Computed values

PBEsol predicts that Zr2VN3 (C2/m) (-1% biaxial strain in the (001) plane) has a DOS within ~0.4 eV of E$_F$ of 0.481 states/eV per atom, a largest single-site spin moment (m$_{max}$) of 1.098 μB, an E$_{strain}$ of 4.307 meV/atom and a direction-averaged in-plane stress σ$_{ip}$ (positive for tension) of -6.179 GPa. rSCAN predicts that TaNb$_5$AsP$_5$ (Cm, No. 8) (+2.25% shear strain between [001] and [010]) has a DOS within ~0.4 eV of E$_F$ of 0.226 states/eV per atom.